Simulation summary

Ca2Rh4SnGe3 (P-4m2)
functional: r2SCAN meta-GGA
field gradient Vzz (Ca): 1.00 ×10²¹ V/m²
field gradient's asymmetry (Ca): 0.27
quadrupole coupling size (Ca): 0.990 MHz
highest NQR line (Ca): 0.211 MHz
field gradient Vzz (Sn): -13.0 ×10²¹ V/m²
field gradient's asymmetry (Sn): 0.00